First-principles data

1. Nb2Ru2CN3 [P2/m]: AM05 DOS within ~0.2 eV of EF 0.439 states/eV per atom
2. RhAgS2 [No. 164], at the lattice parameters of NaRhS2: AM05 calculated electronic band gap 0.00 eV
3. AgPtZrMg [No. 216]: TPSS (remark: doubtful: it includes the strain energy of another functional's geometry) E_form -0.55 eV atom⁻¹
4. ordered Sn0.125Ge0.75Si0.125 [No. 156], at 1.5 GPa: DFT-LDA (remark: without LO-TO splitting) ω_max(Γ) 379 cm^-1
5. ReK2RbO4 [No. 82], +0.8% isotropic strain within the (001) plane: LC-ωPBE calculated electronic band gap 9.18 eV
6. In4ZnP4S [No. 160]: vdW-DF-C09 (remark: doubtful: it includes the strain energy of another functional's geometry) E_form -0.28 eV atom⁻¹
7. AgRuSc2C [No. 123]: LAK DOS within ~0.2 eV of EF 0.578 states/eV per atom
8. AgLi3Pd4Zr4 [No. 44]: PET-OMat-S (machine-learned potential) Debye temperature (elastic) 266.2 K